Calculated properties

SrCaGa3 (Cmcm) was studied in DFT (r2SCAN), where its E<sub>f</sub> equals -0.56 eV atom⁻¹. Ag<sub>2</sub>Zn<sub>2</sub>Sn (#127) was studied in DFT (r2SCAN), where its E<sub>f</sub> equals 0.10 eV atom⁻¹. Within DFT (r2SCAN), ScZr<sub>5</sub> (#8) is found to have an E<sub>f</sub> of 0.00 eV atom⁻¹. Y<sub>2</sub>AgGe<sub>2</sub> (#127) was studied in DFT (r2SCAN), where its E<sub>f</sub> equals -0.78 eV atom⁻¹.